First-principles data

compound	space group	system	functional	remark	result
Cd2PI	P3m1	+2% uniaxial strain along [11-20]	DFT (LDA)	-	energy relative to the unstrained cell 1.729 meV/atom; uniaxial stress, positive in tension 0.948 GPa
Sc2InGaN4	No. 5	-	DFT (r2SCAN)	doubtful: it includes the strain energy of another functional's geometry	formation energy -1.08 eV/atom
MgAgAuSn	No. 216	-	revPBE+D3(BJ)	doubtful	mean Fermi velocity 9.049 10⁵ m/s
Zr3Nb3Ga2	No. 25	-	PET-MAD-S 1.6 (machine-learned potential)	-	volume 19.0 Å³/atom